Simulation summary

m-hafnium oxide, Mg on the Hf site neighboring a missing O atom, charge +1, spin 1/2, on the O site with 3 Hf at a mean 2.08 Å, about C1 symmetry, nucleus: Hf with 7 O at 2.04 to 2.26 Å, 4.62 Å from the atom with the most spin by PBEsol on HSE06 geometries (remark: this charge is never the stable one) → Voronoi atomic spin population ρ 0.002 electrons
c-silicon, substitutional Mn dopant, charge -2, spin 5/2, about Td symmetry, nucleus: Si with 4 Si at 2.34 to 2.36 Å, 5.96 Å from the atom with the most spin, mean of 12 alike by DD-PBE0 on HSE06 geometries → Voronoi atomic spin population ρ 0.013 electrons
4H-silicon carbide, Al on the Si site neighboring a missing C atom, 4H polytype, charge 0, spin 1/2, on the hexagonal site of C and the quasi-cubic site of Si, about Cs symmetry, nucleus: Si with 4 C at 1.88 Å, 3.01 Å from the atom with the most spin by HSE06 → Voronoi atomic spin population ρ 0.021 electrons, l = 0 projected spin population in the atom's PAW sphere 0.003 electrons, p-projected spin magnetization within the atom's PAW sphere 0.006 electrons, N_d↑ − N_d↓ in the atom's PAW sphere 0.004 electrons